Calculations on the gas-phase dissociative electron attachment e⁻ + i-C4H10 → tBu + H⁻ (parent molecule: isobutane) with B2GP-PLYP-D3(BJ)//ωB97X-D3(BJ) (remark: not checked against measurements) yield a thermochemical threshold at 0 K of 3.47 eV. Calculations on the aqueous cleavage of the Hf-O bond of Hf(OH)3-OZr(OH)3 (a cluster model of doped or mixed HfO2) by H2O2 (keeping its O-O bond) (with 3 extra explicit water molecules and 1 M etchant, route where the new group first attaches to the metal) with LC-ωPBE-D3(BJ)/SMD//B3LYP-D4 (remark: this method missed its lab check; the change with temperature is unreliable; the metal has fewer neighbors than in many solids, so may react far more easily than its film; the metal may hold too few waters; ωB97M-V's barriers on metals are below measured ones; forms with a further bridge, which can be much lower, were left out) yield a per-bond log10 TST rate (rate in s⁻¹) for 1 M etchant at T = 80 °C of 4.5. Calculations on an O atom (bonded to 2 Ga and 1 Zn at 1.84 to 1.94 Å) in amorphous Ga-Zn-O with Ga:Zn = 2:1 (no defects, quench #1) with HSE06 on r2SCAN geometries (remark: such values missed their lab check; a learned potential made the glass) yield a C_Q (e²qQ/h) of ¹⁷O of 5.58 MHz. With transition-state theory on optB88-vdW//r2SCAN+rVV10, we obtain for acetic acid adsorbed on clean W(110) surface (A = 1.13 nm² per cell) (remark: not checked against measurements; the adsorbed molecule has a nearly broken bond) an Arrhenius activation energy of molecular desorption at 250 °C of 1.79 eV, a 150 °C rate constant for desorption as the intact molecule, as log10(k/s⁻¹) of -2.5, a 250 °C rate constant for desorption as the intact molecule, as log10(k/s⁻¹) of 1.6, a 350 °C rate constant for desorption as the intact molecule, as log10(k/s⁻¹) of 4.4 and a 450 °C rate constant for desorption as the intact molecule, as log10(k/s⁻¹) of 6.3. Calculations on a Ga-on-In substitution in bixbyite In₂O₃ (Ia3̄) (charge +1, spin 1/2, on the In site with 6 O at a mean 2.18 Å, about C1 symmetry, nucleus: Ga with 6 O at 1.97 to 2.13 Å, part of the defect, 2.13 Å from the atom with the most spin) with PBEsol on HSE06 geometries yield a nuclear quadrupole coupling constant (NQCC) of gallium-69 of 12.8 MHz and an atomic spin population (Voronoi partitioning) of -0.005 electrons. Calculations on Fe on Mo's site in free-standing monolayer 2H-MoS2 with rev-vdW-DF2 (remark: not checked against measurements) yield a charge-neutral formation energy with respect to bcc iron and bcc molybdenum of 3.00 eV. With HSE06, we obtain for a Pt interstitial in α-quartz SiO₂ (net magnetization 1 μB (q = -1), 0 μB (q = -2), metastable geometry for q = -1) (remark: one charge is never the lowest (negative U); such values missed their lab check) a lattice relaxation energy in charge state -1, starting from the relaxed structure of charge state -2 of 0.95 eV, a Huang–Rhys S of the final charge state -1 after a vertical transition at the geometry of charge state -2 of 40, a ħΩ (charge -1, -1/-2 configuration coordinate) of 17 meV, a lattice relaxation energy in charge state -2, starting from the relaxed structure of charge state -1 of 1.06 eV, a Huang–Rhys S of the final charge state -2 after a vertical transition at the geometry of charge state -1 of 46 and a ħΩ (charge -2, -1/-2 configuration coordinate) of 17 meV. Calculations on the gas-phase dissociative electron attachment e⁻ + MoCl(PMe3) → MoCl⁻ + PMe3 with CCSD(T)//ωB97X-D3(BJ) (remark: not checked against measurements; a ground state's spin is unsure) yield a thermochemical threshold at 0 K of 0.49 eV. Calculations on an O vacancy near the interface of amorphous SiO2 on amorphous InGaZnO4 (3.1 Å into the amorphous InGaZnO4 from interface 2, total charge 0, reaction: the O vacancy + H2 → 2 H on its cations) with r²SCAN (remark: one path at one site in one model; an end point may not be fully relaxed; more than one step, with one saddle converged; the path dips below its end; not checked against measurements) yield a reverse barrier of 1.03 eV. With harmonic transition-state theory on r2SCAN+rVV10//rev-vdW-DF2, we obtain for the elementary step CHC* → CH* + C* on CoSi₂(111) with Si termination (remark: the same calculation in rev-vdW-DF2 missed its lab check on barriers; the surface itself rearranges) a base-10 logarithm of the per-site reverse rate constant in s⁻¹ at 300 °C and unit coverages of 8.9. With ωB97M(2)//PBE0-D3(BJ), we obtain for the gas-phase reaction Zn(OEt)2 + H2S → Zn(OEt)(SH) + EtOH (remark: not checked against measurements; the reactants first form a complex; the barrier from the reactants' complex may be much higher) a one-step activation enthalpy at 298 K relative to the separated reactants of -15.6 kJ/mol. With GGA-PBEsol, we obtain for Pt3 cluster on Cu(111) (most stable configuration found, no reaction with the surface) (remark: the same calculation in r2SCAN+rVV10 missed its lab check; the program warned about an electronic state) an average energy per atom needed to remove all atoms of the cluster from the surface to vacuum as free atoms of 5.41 eV. Calculations on substitutional Sc on the Cd site at the (111) intrinsic stacking fault in cadmium telluride CdTe (F4̄3m) (in the q = +1 charge state) with r²SCAN (remark: not checked against measurements) yield a dopant segregation energy at the site closest to the fault plane, taken from the side of the polar fault with the lower dopant energy, negative values meaning segregation is favored of -0.021 eV. Calculations on Lu-doped, O-deficient anatase TiO₂ (2 Lu_Ti + 1 V_O in 8 f.u.) (most stable arrangement identified, cell fully relaxed at 0 GPa) with GGA-PBEsol (remark: the same calculation in r2SCAN+rVV10 missed its lab check; the anatase cell is probably only metastable; the anatase cell is partly reconstructed; these methods wrongly put other TiO2 phases below rutile) yield an energy relative to rutile of -64.4 meV per formula unit. Calculations on a Co interstitial in 4H-SiC (4H polytype, charge 0, spin 1/2, about Cs symmetry, nucleus: Si with 4 C at 1.87 to 1.99 Å and 1 Co at 2.22 Å, 2.22 Å from the atom with the most spin, mean of 2 alike) with DD-PBE0 on HSE06 geometries (remark: this charge is never the stable one) yield an atomic spin population (Voronoi partitioning) of 0.010 electrons. Calculations on the reaction Rh(C2H4)2(Cp)* + O* → Rh(cyclo[CCHCHCHCH])(C2H4)2* + OH* on Rh(111) precovered with 5.1 O per nm² (1.57 nm² cell) with harmonic transition-state theory on RPBE//rev-vdW-DF2 (remark: may be too fast, as any rise to the separated fragments isn't counted) yield a log10 of the forward rate coefficient in s⁻¹ per surface site at 200 °C, for unit coverages of the reactants of 1.4, a log10 of the forward rate coefficient in s⁻¹ per surface site at 300 °C, for unit coverages of the reactants of 3.4 and a log10 of the forward rate coefficient in s⁻¹ per surface site at 400 °C, for unit coverages of the reactants of 4.8. Calculations on the gas-phase reaction BiH3 + H2O → BiH2(OH) + H2 with ωB97M-V//PBE0-D3(BJ) (remark: not checked against measurements) yield a ΔrH(298 K) of 25.9 kJ/mol, a reaction Gibbs free energy at 298 K and 1 bar of 30 kJ/mol, a reaction Gibbs free energy at 500 K and 1 bar of 32 kJ/mol and a reaction Gibbs free energy at 700 K and 1 bar of 33 kJ/mol. Calculations on an O atom (bonded to Mo, and to Ru of the surface; one of 2 alike) of intact adsorbed MoO2Cl2 on clean Ru(0001) surface (coverage 0.99 × 10¹⁴ cm⁻²) with r2SCAN on r2SCAN+rVV10 geometries (remark: partly dissociated, with a bond stretched by over 18%; at best metastable, as a reacted form is lower) yield a net Bader charge of the oxygen atom in the ground state of -0.89 e, a Bader charge on core-ionised O, counting the hole's positive charge of -0.64 e and a core-hole-induced increase in the adsorbate's Bader electron count (overestimates CT) of 0.84. Calculations on an O atom (bonded to 3 Ga; 3.76 Å from the defect) at interstitial H (charge +1; as a hydroxyl; nearest metals Ga at 2.4 Å, Ga at 2.5 Å, In at 2.5 Å, Ga at 2.8 Å and Ga at 2.9 Å) in amorphous In-Ga-O with In:Ga = 1:5 with r²SCAN (remark: such values missed their lab check; a learned potential made the glass) yield a C_Q (e²qQ/h) of ¹⁷O of 6.04 MHz and an electric field gradient asymmetry parameter of 0.41. With HISS, we obtain for Pt on Si's site next to interstitial Na in diamond cubic Si (Fd-3m) (net spin 1 μB at charge 0 and 0 μB at charge -1) (remark: the spin is unsure; such values missed their lab check) an emission FWHM at 0 K for electron capture in charge state 0 of 0.12 eV and an emission bandwidth at 0 K for hole capture by a center of charge -1 of 0.14 eV. With ωB97X-D3(BJ), we obtain for gaseous AlBr3(SMe2) (name: tribromo(dimethyl sulfide)aluminium) a ZPVE of 2.244 eV. Calculations on an O atom (bonded to 2 In and 1 Ga at 1.86 to 2.17 Å) in amorphous In-Ga-O with In:Ga = 1:1 (no defects, quench #2) with r²SCAN (remark: such values missed their lab check; a learned potential made the glass) yield a C_Q (e²qQ/h) of ¹⁷O of 5.48 MHz and an electric field gradient asymmetry parameter of 0.07. Calculations on a freestanding AlN thin film with (101̄0) orientation and 6 cation layers derived from the wurtzite structure (P63mc) (-2% in-plane biaxial strain, unpassivated) with one-shot HSE06 on r2SCAN+rVV10 orbitals and geometries (remark: not checked against measurements; the k-mesh can miss a band edge) yield a two-surface average ionization energy (IE) of 6.56 eV, an EA (average of both surfaces) of 2.55 eV and a calculated E_gap (counting any surface states) of 4.01 eV. Calculations on the gas-phase dissociative ionization e⁻ + MgEt(NH2) → Mg(NH2) + C2H5⁺ + 2 e⁻ with B2GP-PLYP-D3(BJ)//ωB97X-D3(BJ) (remark: not checked against measurements) yield a thermochemical threshold at 0 K of 10.44 eV.